Simulation summary

r2SCAN+rVV10 shifted to the HSE06 gap predicts that ordered In2Se0.5S2.5 (Pmmn, No. 59) has a long-wavelength index of refraction of 2.64, a high-frequency relative permittivity of 6.95, an optical constant n at 589 nm of 2.84, a Δn (long-wavelength limit) of 0.157, a birefringence at a wavelength of 589 nm of 0.356 and a direct absorption onset at α = 1 μm⁻¹ of 1.47 eV.
r2SCAN shifted to the HSE06 gap gives Sr2YSbO6 (Fm-3m, No. 225) a long-wavelength index of refraction of 1.86, a high-frequency relative permittivity of 3.47, an optical constant n at 589 nm of 1.89, an Abbe value of 47, a direct absorption onset at α = 1 μm⁻¹ of 6.33 eV and a calculated optical absorption onset relative to Eg of 0.83 eV.
r2SCAN+rVV10 shifted to the HSE06 gap gives C18H13BrN2O (P-1) a long-wavelength index of refraction of 1.86, a high-frequency relative permittivity of 3.48, an optical constant n at 589 nm of 1.94, a Δn (long-wavelength limit) of 0.313, a birefringence at a wavelength of 589 nm of 0.391 and an Abbe value of 14.
r2SCAN+rVV10 shifted to the HSE06 gap predicts that BaC2S2O6F6 (C2/c, No. 15) has a long-wavelength index of refraction of 1.54, a high-frequency relative permittivity of 2.37, an optical constant n at 589 nm of 1.55, a Δn (long-wavelength limit) of 0.046, a birefringence at a wavelength of 589 nm of 0.047 and an Abbe value of 81.
r2SCAN+U shifted to the HSE06 gap gives ZnNiF6 (R-3, No. 148) a long-wavelength index of refraction of 1.93, a high-frequency relative permittivity of 3.74, an optical constant n at 589 nm of 2.05, a Δn (long-wavelength limit) of 0.038, a birefringence at a wavelength of 589 nm of 0.049 and an Abbe value of 10.
r2SCAN shifted to the HSE06 gap gives Mg2ScCr3Se8 (R-3m, No. 166) a long-wavelength index of refraction of 2.74, a high-frequency relative permittivity of 7.50, an optical constant n at 589 nm of 3.25, a Δn (long-wavelength limit) of 0.031, a birefringence at a wavelength of 589 nm of 0.025 and a direct absorption onset at α = 1 μm⁻¹ of 2.20 eV.
r2SCAN+U shifted to the HSE06 gap predicts that Rb2UNbO6 (Fm-3m, No. 225) has a long-wavelength index of refraction of 2.13, a high-frequency relative permittivity of 4.55, an optical constant n at 589 nm of 2.20, an Abbe value of 22, a direct absorption onset at α = 1 μm⁻¹ of 4.46 eV and a calculated optical absorption onset relative to Eg of 0.90 eV.
r2SCAN+U shifted to the HSE06 gap predicts that Na5LiMn2(CO3)2(PO4)2 (Pm) has a long-wavelength index of refraction of 1.58, a high-frequency relative permittivity of 2.49, an optical constant n at 589 nm of 1.59, a Δn (long-wavelength limit) of 0.072, a birefringence at a wavelength of 589 nm of 0.075 and an Abbe value of 63.
r2SCAN+U+rVV10 shifted to the HSE06 gap gives Rb2CuCoBr6 (P-1, No. 2) a long-wavelength index of refraction of 2.20, a high-frequency relative permittivity of 4.82, an optical constant n at 589 nm of 2.48, a Δn (long-wavelength limit) of 0.291, a birefringence at a wavelength of 589 nm of 0.351 and a direct absorption onset at α = 1 μm⁻¹ of 1.76 eV.
r2SCAN+rVV10 shifted to the HSE06 gap predicts that Rb3AsBr6 (P21/c) has a long-wavelength index of refraction of 1.94, a high-frequency relative permittivity of 3.75, an optical constant n at 589 nm of 2.03, a Δn (long-wavelength limit) of 0.013, a birefringence at a wavelength of 589 nm of 0.015 and an Abbe value of 13.
r2SCAN shifted to the HSE06 gap predicts that La2MgO4 (Cmce, No. 64) has a long-wavelength index of refraction of 2.03, a high-frequency relative permittivity of 4.12, an optical constant n at 589 nm of 2.07, a Δn (long-wavelength limit) of 0.097, a birefringence at a wavelength of 589 nm of 0.102 and an Abbe value of 38.
r2SCAN shifted to the HSE06 gap predicts that Ga2Se2S (Cc, No. 9) has a long-wavelength index of refraction of 2.53, a high-frequency relative permittivity of 6.42, an optical constant n at 589 nm of 2.76, a Δn (long-wavelength limit) of 0.069, a birefringence at a wavelength of 589 nm of 0.126 and a direct absorption onset at α = 1 μm⁻¹ of 2.15 eV.
r2SCAN+rVV10 shifted to the HSE06 gap predicts that C11H13NO3 (P21, No. 4) has a long-wavelength index of refraction of 1.72, a high-frequency relative permittivity of 2.96, an optical constant n at 589 nm of 1.77, a Δn (long-wavelength limit) of 0.022, a birefringence at a wavelength of 589 nm of 0.054 and an Abbe value of 18.
r2SCAN+rVV10 shifted to the HSE06 gap predicts that GaCl2 (Pnna) has a long-wavelength index of refraction of 1.88, a high-frequency relative permittivity of 3.55, an optical constant n at 589 nm of 1.93, a Δn (long-wavelength limit) of 0.033, a birefringence at a wavelength of 589 nm of 0.037 and an Abbe value of 26.
r2SCAN+rVV10 shifted to the HSE06 gap predicts that NaLaS2 (R-3m) has a long-wavelength index of refraction of 2.22, a high-frequency relative permittivity of 4.94, an optical constant n at 589 nm of 2.33, a Δn (long-wavelength limit) of 0.118, a birefringence at a wavelength of 589 nm of 0.139 and an Abbe value of 14.
r2SCAN+rVV10 shifted to the HSE06 gap gives Ba2MgS2Br2 (I4/mmm) a long-wavelength index of refraction of 2.03, a high-frequency relative permittivity of 4.11, an optical constant n at 589 nm of 2.09, a Δn (long-wavelength limit) of 0.022, a birefringence at a wavelength of 589 nm of 0.024 and an Abbe value of 24.
r2SCAN+rVV10 shifted to the HSE06 gap predicts that ordered Ba0.25Sr0.75Cl2 (Pm-3m, No. 221) has a long-wavelength index of refraction of 1.70, a high-frequency relative permittivity of 2.88, an optical constant n at 589 nm of 1.72, an Abbe value of 49, a direct absorption onset at α = 1 μm⁻¹ of 6.95 eV and a calculated optical absorption onset relative to Eg of 0.36 eV.
r2SCAN shifted to the HSE06 gap gives LiBiB2O5 (C2/c, No. 15) a long-wavelength index of refraction of 1.84, a high-frequency relative permittivity of 3.39, an optical constant n at 589 nm of 1.88, a Δn (long-wavelength limit) of 0.107, a birefringence at a wavelength of 589 nm of 0.118 and an Abbe value of 34.
r2SCAN shifted to the HSE06 gap gives Ag3Al2F9 (R-3c, No. 167) a long-wavelength index of refraction of 1.56, a high-frequency relative permittivity of 2.44, an optical constant n at 589 nm of 1.57, a Δn (long-wavelength limit) of 0.017, a birefringence at a wavelength of 589 nm of 0.018 and an Abbe value of 70.
r2SCAN+rVV10 shifted to the HSE06 gap predicts that KBa2AcS4 (P2/m) has a long-wavelength index of refraction of 2.12, a high-frequency relative permittivity of 4.49, an optical constant n at 589 nm of 2.22, a Δn (long-wavelength limit) of 0.055, a birefringence at a wavelength of 589 nm of 0.071 and a direct absorption onset at α = 1 μm⁻¹ of 3.18 eV.
r2SCAN shifted to the HSE06 gap+SOC gives SrBi2HfO6 (R3) a long-wavelength index of refraction of 2.26, a high-frequency relative permittivity of 5.12, an optical constant n at 589 nm of 2.37, a Δn (long-wavelength limit) of 0.063, a birefringence at a wavelength of 589 nm of 0.083 and an Abbe value of 15.
r2SCAN+rVV10 shifted to the HSE06 gap gives CaSn2I6 (R-3m, No. 166) a long-wavelength index of refraction of 2.42, a high-frequency relative permittivity of 5.84, an optical constant n at 589 nm of 2.64, a Δn (long-wavelength limit) of 0.056, a birefringence at a wavelength of 589 nm of 0.089 and a direct absorption onset at α = 1 μm⁻¹ of 2.74 eV.
r2SCAN+rVV10 shifted to the HSE06 gap gives Cs6O2Te (P31m, No. 157) a long-wavelength index of refraction of 1.93, a high-frequency relative permittivity of 3.73, an optical constant n at 589 nm of 2.05, a Δn (long-wavelength limit) of 0.031, a birefringence at a wavelength of 589 nm of 0.055 and a direct absorption onset at α = 1 μm⁻¹ of 3.01 eV.
r2SCAN+U shifted to the HSE06 gap gives Co3FeO8 (Cc) a long-wavelength index of refraction of 3.48, a high-frequency relative permittivity of 12.1, an optical constant n at 589 nm of 3.11, a Δn (long-wavelength limit) of 0.627, a birefringence at a wavelength of 589 nm of 0.628 and a direct absorption onset at α = 1 μm⁻¹ of 1.04 eV.
r2SCAN shifted to the HSE06 gap gives Rb3PaO4 (P2/c, No. 13) a long-wavelength index of refraction of 1.78, a high-frequency relative permittivity of 3.18, an optical constant n at 589 nm of 1.82, a Δn (long-wavelength limit) of 0.052, a birefringence at a wavelength of 589 nm of 0.057 and an Abbe value of 34.
r2SCAN+U shifted to the HSE06 gap gives pyrochlore Tm2Mn2O7 (remark: 4f levels left out) a long-wavelength index of refraction of 2.41, a high-frequency relative permittivity of 5.79, an optical constant n at 589 nm of 2.58, a direct absorption onset at α = 1 μm⁻¹ of 2.79 eV, a calculated optical absorption onset relative to Eg of 0.05 eV and a direct absorption onset at α = 10 μm⁻¹ of 3.31 eV.
r2SCAN shifted to the HSE06 gap+SOC gives Rb2KAu3Bi2 (R-3m) a long-wavelength index of refraction of 3.27, a high-frequency relative permittivity of 10.7, an optical constant n at 589 nm of 4.28, a Δn (long-wavelength limit) of 0.041, a birefringence at a wavelength of 589 nm of 0.423 and a direct absorption onset at α = 1 μm⁻¹ of 1.30 eV.
r2SCAN shifted to the HSE06 gap gives Ce6CdSi2S14 (P3, No. 143) a long-wavelength index of refraction of 2.36, a high-frequency relative permittivity of 5.55, an optical constant n at 589 nm of 2.45, a Δn (long-wavelength limit) of 0.014, a birefringence at a wavelength of 589 nm of 0.025 and a direct absorption onset at α = 1 μm⁻¹ of 2.76 eV.
r2SCAN+rVV10 shifted to the HSE06 gap gives W2MoSe6 (P-6m2, No. 187) a long-wavelength index of refraction of 3.44, a high-frequency relative permittivity of 11.8, an optical constant n at 589 nm of 4.19, a Δn (long-wavelength limit) of 0.716, a birefringence at a wavelength of 589 nm of 1.422 and a direct absorption onset at α = 1 μm⁻¹ of 1.91 eV.
r2SCAN+rVV10 shifted to the HSE06 gap predicts that C4H6N2O4S (P-1) has a long-wavelength index of refraction of 1.71, a high-frequency relative permittivity of 2.92, an optical constant n at 589 nm of 1.74, a Δn (long-wavelength limit) of 0.266, a birefringence at a wavelength of 589 nm of 0.296 and an Abbe value of 29.
r2SCAN shifted to the HSE06 gap+SOC gives SrMgBiH (P4/nmm) a long-wavelength index of refraction of 3.10, a high-frequency relative permittivity of 9.61, an optical constant n at 589 nm of 3.91, a Δn (long-wavelength limit) of 0.107, a birefringence at a wavelength of 589 nm of 0.099 and a direct absorption onset at α = 1 μm⁻¹ of 1.47 eV.
r2SCAN+U shifted to the HSE06 gap predicts that La2AlVO6 (P21/c, No. 14) has a long-wavelength index of refraction of 2.08, a high-frequency relative permittivity of 4.34, an optical constant n at 589 nm of 2.12, a Δn (long-wavelength limit) of 0.085, a birefringence at a wavelength of 589 nm of 0.096 and an Abbe value of 35.